DFT results

- Fe₂SiN₃ [Cmc2₁, No. 36], (0 0 1) surface: r2SCAN surface energy γ 1.34 J/m^2